Simulation summary

Task: estimate the harmonic transition-state theory on optB88-vdW//rev-vdW-DF2 result for the reaction Rh(Me-amd)(CO)2* → Rh(Me-amd)(CO)* + CO* on Rh(111) precovered with 1.9 Me-amd per nm² (1.57 nm² cell, Me-amd: N,N'-dimethylacetamidinate) (remark: the same calculation in rev-vdW-DF2 missed its lab check on clean surfaces' barriers; may be too fast, as any rise to the separated fragments isn't counted).
Answer: 200 °C forward rate constant, log10(k/s⁻¹) 10.7, 300 °C forward rate constant, log10(k/s⁻¹) 11.3, 400 °C forward rate constant, log10(k/s⁻¹) 11.7 and log10 of the reactive sticking coefficient at 300 °C, neglecting site blocking by the layer 0.0